Formula & Case & Functional & Remark & Intensity-weighted band center in the harmonic approximation [cm-1] \\
\hline
amorphous SiO2 with 4.1 OH/nm² & band of the antisymmetric deformation of CH3 bonded to Si (4 modes per cell) at the reacting site after the step O-H* + SiMe3(OEt) → O-SiMe2(OEt)* + CH4, cell area 1.5 nm² & rev-vdW-DF2 & such values missed their lab check in r2SCAN+rVV10; one small patch, and a learned potential made the glass; the product may have lower forms & 1405 \\